revPBE gives NaTiNI (R3m) a net spin moment of 0.25 Bohr magnetons per atom.

PBE0@PBE predicts that a free-standing 2D crystal of SnBiSbTe4 (+3% biaxial strain in its plane) has an ionization potential of 5.80 eV.

LAK gives WMoSe2Te2 (P-6m2, no. 187) (+1.5% uniaxial strain along [1-100]) a conduction-band effective mass of 0.46 mₑ.

DFT (r2SCAN) gives ordered InP0.5As0.5 (P-4m2, no. 115) (remark: without LO-TO splitting) a highest Γ-point phonon frequency of 298 cm-1.